First-principles data

According to r²SCAN+rVV10, a sheet of WTe2 (P-6m2) (1 layer) has a CBM depth below vacuum of 3.70 eV.
According to r2SCAN meta-GGA, the (100) perovskite YRuO3 surface (film thickness 8.7 Å) has a CBM depth below vacuum of 4.17 eV.
At the r2SCAN meta-GGA level, the (010) Ag2ZnIn2S5 surface (Cm) (film thickness 4.0 Å) shows a CBM depth below vacuum of 3.95 eV.
According to DFT (PBEsol), a 2D sheet of NbSn3S8 (remark: doubtful: the k-points may have missed a band edge, or a crossing of bands) has a CBM depth below vacuum of 5.68 eV.
According to DFT (PBEsol), the (010) CuBiO2 surface (C2/m) (film thickness 3.6 Å) has a CBM depth below vacuum of 3.01 eV.
According to r²SCAN+rVV10, a neutral missing fluorine atom in a sheet of YFBr2 (cell size N_atoms = 36) has a CBM depth below vacuum of 3.51 eV.
At the r2SCAN meta-GGA level, the (110) surface of Ga2V2O7 (C2/m) (4.9 Å film) shows a CBM depth below vacuum of 4.90 eV.
At the SCAN+rVV10 level, the (110) ScCuSnSe2Te surface (Cmcm) (film thickness 11.3 Å) shows a CBM depth below vacuum of 4.40 eV.
At the DFT (PBEsol) level, a 2D sheet of MoSSe shows a CBM depth below vacuum of 4.00 eV.
At the TASK level, a 2D sheet of HfSnS4 (P21/m) (number of layers: 2) shows a CBM depth below vacuum of 4.89 eV.
At the DFT (PBEsol) level, the (110) CsZnInP2 surface (C2/m) (film thickness 11.9 Å) shows a CBM depth below vacuum of 2.44 eV.
According to DFT (PBEsol), a (11-20) slab of BaNiF6 (barium hexafluoronickelate(IV)) (R-3m) (film thickness 11.0 Å) has a CBM depth below vacuum of 7.24 eV.
At the HISS level, the (010) YScO4 surface (Cm) (film thickness 7.1 Å) shows a CBM depth below vacuum of 1.09 eV.
According to rVV10, a 2D sheet of CoSb2O3Br2 (P-1) (1 layer thick) (remark: not the ground state) has a CBM depth below vacuum of 4.54 eV.
At the HSE06 hybrid DFT level, the (100) Ge9C surface (Imm2) (film thickness 7.7 Å) shows a CBM depth below vacuum of 4.42 eV.
At the HSE06 hybrid DFT level, the (010) surface of ScAgSnS3 (Cmcm) (13.7 Å film) shows a CBM depth below vacuum of 3.97 eV.